Relaxed structures from a DFT study of H at the Σ19 (331)[1-10] symmetric tilt grain boundary in fcc Cu

They can include metastable forms and reference structures, such as a clean host or a free molecule. Learned potentials proposed many of the starting structures, and made any amorphous part.

A slab (Cu224H), relaxed in r2SCAN with the first 40 atoms held:
225
Lattice="10.1135 0 0 5.0567 11.0209 0 0 0 35.09" pbc="T T F"
Cu 2.552 3.727 16.193
Cu 5.08 3.727 16.193
Cu 7.609 3.727 16.193
Cu 10.136 3.727 16.193
Cu 6.344 9.017 16.222
Cu 8.873 9.017 16.222
Cu 11.401 9.017 16.222
Cu 13.929 9.017 16.222
Cu 5.08 7.002 16.866
Cu 7.609 7.002 16.866
Cu 10.136 7.002 16.866
Cu 12.665 7.002 16.866
Cu 1.288 1.802 16.977
Cu 3.816 1.802 16.977
Cu 6.344 1.802 16.977
Cu 8.873 1.802 16.977
Cu 3.816 5.092 17.889
Cu 6.344 5.092 17.889
Cu 8.873 5.092 17.889
Cu 11.401 5.092 17.889
Cu 6.344 10.6 18.014
Cu 8.873 10.6 18.014
Cu 11.401 10.6 18.014
Cu 13.929 10.6 18.014
Cu 3.816 7.354 18.901
Cu 6.344 7.354 18.901
Cu 8.873 7.354 18.901
Cu 11.401 7.354 18.901
Cu 2.552 1.525 19.023
Cu 5.08 1.525 19.023
Cu 7.609 1.525 19.023
Cu 10.136 1.525 19.023
Cu 3.816 3.534 19.698
Cu 6.344 3.534 19.698
Cu 8.873 3.534 19.698
Cu 11.401 3.534 19.698
Cu 5.08 9.261 19.727
Cu 7.609 9.261 19.727
Cu 10.136 9.261 19.727
Cu 12.665 9.261 19.727
H 8.861 6.994 6.152
Cu 7.588 5.917 6.446
Cu 10.136 5.917 6.446
Cu 1.271 0.429 6.471
Cu 3.806 0.434 6.471
Cu 6.34 0.429 6.471
Cu 8.863 0.42 6.478
Cu 5.071 5.921 6.477
Cu 12.654 5.921 6.477
Cu 3.806 3.901 7.161
Cu 6.34 3.914 7.165
Cu 8.863 3.884 7.181
Cu 11.385 3.915 7.165
Cu 5.068 9.433 7.185
Cu 12.657 9.433 7.185
Cu 7.585 9.461 7.186
Cu 10.14 9.461 7.185
Cu 8.861 7.46 7.894
Cu 2.539 1.92 7.957
Cu 5.072 1.92 7.957
Cu 7.595 1.913 7.964
Cu 10.129 1.914 7.964
Cu 3.805 7.438 7.959
Cu 6.318 7.437 7.976
Cu 11.406 7.437 7.976
Cu 2.542 5.363 8.822
Cu 5.069 5.363 8.821
Cu 7.593 5.356 8.827
Cu 10.131 5.357 8.827
Cu 6.332 10.885 8.845
Cu 8.862 10.885 8.841
Cu 11.393 10.885 8.844
Cu 13.919 10.885 8.846
Cu 3.806 3.313 9.617
Cu 6.332 3.307 9.627
Cu 8.863 3.31 9.629
Cu 11.394 3.307 9.628
Cu 7.603 8.844 9.629
Cu 10.121 8.844 9.628
Cu 5.068 8.855 9.649
Cu 12.657 8.855 9.649
Cu 3.807 6.822 10.44
Cu 6.335 6.82 10.445
Cu 8.864 6.82 10.407
Cu 11.393 6.82 10.445
Cu 2.546 1.293 10.462
Cu 5.069 1.293 10.462
Cu 7.6 1.294 10.466
Cu 10.129 1.294 10.467
Cu 2.543 4.759 11.241
Cu 5.074 4.759 11.24
Cu 7.601 4.758 11.248
Cu 10.13 4.758 11.247
Cu 6.342 10.304 11.303
Cu 8.866 10.304 11.305
Cu 11.389 10.304 11.302
Cu 13.922 10.309 11.312
Cu 1.282 2.72 12.094
Cu 3.81 2.724 12.087
Cu 6.338 2.72 12.094
Cu 8.866 2.721 12.093
Cu 5.074 8.29 12.098
Cu 7.603 8.287 12.092
Cu 10.129 8.287 12.092
Cu 12.658 8.29 12.098
Cu 8.868 6.224 12.844
Cu 3.811 6.218 12.858
Cu 6.339 6.219 12.86
Cu 11.396 6.219 12.86
Cu 2.548 0.716 12.973
Cu 5.074 0.716 12.973
Cu 7.602 0.714 12.975
Cu 10.134 0.714 12.975
Cu 2.549 4.173 13.688
Cu 5.078 4.173 13.688
Cu 7.606 4.172 13.691
Cu 10.134 4.172 13.691
Cu 6.342 9.749 13.806
Cu 8.87 9.748 13.805
Cu 11.398 9.749 13.805
Cu 13.926 9.749 13.808
Cu 5.081 7.678 14.487
Cu 7.609 7.679 14.485
Cu 10.137 7.679 14.484
Cu 12.666 7.678 14.487
Cu 1.288 2.16 14.577
Cu 3.816 2.162 14.574
Cu 6.343 2.16 14.578
Cu 8.872 2.159 14.575
Cu 3.817 5.635 15.273
Cu 6.345 5.635 15.273
Cu 8.873 5.638 15.265
Cu 11.402 5.636 15.273
Cu 2.552 0.102 15.589
Cu 5.08 0.102 15.589
Cu 7.608 0.102 15.591
Cu 10.137 0.102 15.591
Cu 5.08 5.649 20.299
Cu 7.609 5.649 20.298
Cu 10.137 5.649 20.299
Cu 12.666 5.649 20.299
Cu 1.288 0.157 20.624
Cu 3.817 0.157 20.624
Cu 6.345 0.157 20.624
Cu 8.873 0.157 20.624
Cu 3.814 7.695 21.319
Cu 6.343 7.695 21.32
Cu 8.871 7.695 21.319
Cu 11.399 7.695 21.319
Cu 2.551 2.191 21.416
Cu 5.08 2.192 21.416
Cu 7.607 2.192 21.416
Cu 10.136 2.192 21.416
Cu 3.814 4.269 22.095
Cu 6.342 4.269 22.095
Cu 8.87 4.269 22.094
Cu 11.399 4.269 22.094
Cu 5.078 9.71 22.215
Cu 7.606 9.709 22.215
Cu 10.135 9.71 22.215
Cu 12.663 9.71 22.215
Cu 5.078 6.257 22.921
Cu 7.607 6.257 22.921
Cu 10.135 6.257 22.921
Cu 12.664 6.257 22.92
Cu 1.286 0.733 23.041
Cu 3.815 0.733 23.041
Cu 6.343 0.733 23.041
Cu 8.871 0.733 23.041
Cu 2.551 2.803 23.803
Cu 5.08 2.803 23.803
Cu 7.608 2.803 23.804
Cu 10.137 2.803 23.804
Cu 3.816 8.259 23.814
Cu 6.344 8.259 23.815
Cu 8.872 8.259 23.815
Cu 11.401 8.259 23.815
Cu 3.815 4.83 24.587
Cu 6.343 4.83 24.587
Cu 8.872 4.83 24.587
Cu 11.4 4.83 24.587
Cu 5.079 10.301 24.665
Cu 7.608 10.301 24.664
Cu 10.136 10.301 24.664
Cu 12.665 10.301 24.665
Cu 5.08 6.823 25.436
Cu 7.608 6.823 25.436
Cu 10.137 6.823 25.436
Cu 12.665 6.823 25.436
Cu 1.288 1.327 25.458
Cu 3.816 1.327 25.457
Cu 6.344 1.327 25.457
Cu 8.873 1.327 25.457
Cu 2.551 3.383 26.228
Cu 5.079 3.382 26.228
Cu 7.608 3.382 26.228
Cu 10.136 3.382 26.229
Cu 6.344 8.855 26.263
Cu 8.872 8.855 26.263
Cu 11.401 8.855 26.263
Cu 13.929 8.855 26.263
Cu 3.816 5.426 27.104
Cu 6.344 5.426 27.104
Cu 8.872 5.426 27.104
Cu 11.401 5.426 27.104
Cu 5.081 10.936 27.141
Cu 7.609 10.936 27.141
Cu 10.137 10.936 27.141
Cu 12.666 10.936 27.141
Cu 1.288 1.922 27.895
Cu 3.816 1.922 27.895
Cu 6.344 1.922 27.895
Cu 8.873 1.922 27.895
Cu 5.08 7.401 27.912
Cu 7.609 7.402 27.911
Cu 10.137 7.402 27.911
Cu 12.665 7.401 27.911
Cu 2.552 3.931 28.594
Cu 5.08 3.931 28.594
Cu 7.609 3.931 28.594
Cu 10.137 3.931 28.594
Cu 6.346 9.417 28.614
Cu 8.874 9.417 28.614
Cu 11.403 9.417 28.613
Cu 13.931 9.417 28.614
